Simulation summary

As$_{2}$CuReV$_{2}$ (Imma) | GGA-PBEsol (remark: doubtful: the cell and its end members may not have kept one structure) | energy of mixing from VCuAs and VReAs in the P4/nmm structure: -49.03 meV/atom